## Mo_Si substitutional defect at the (114) symmetric [1-10]-tilt grain boundary in C11b MoSi2, one antisite atom per 0.81 nm², at an Si site 0.2 Å from the boundary plane
DFT-r2SCAN results
remark: not checked against measurements
solute binding energy relative to a substitutional site in bulk MoSi2, negative if bound: -3.17 eV

## S substituting for Si at the coincidence interface of tetragonal MoSi2(110) with Ti-terminated TiN(111), solute occupying the most compressed Si site, one per 0.71 nm², surface cells matched 4:9, rotated by 0.1°, TiN strained 0.9% and 0.6%
DFT-r2SCAN results
remark: not checked against measurements; an idealized interface, with no sites tried inside the TiN
solute binding energy relative to a substitutional site in bulk MoSi2, negative if bound: -1.23 eV